Calculated properties

Compound	Symmetry	Theory	Atomic volume [Å³/atom]
Ca2AgTaO6	P21/m	DFT-r2SCAN	12.9